Simulation summary

r2SCAN+rVV10 run on Mo0.25W0.75Se2 on MoSeTe finished: E_bind = 17.43 meV/Å^2, interface spacing = 3.745 Å, interface dipole Δ = 0.052 eV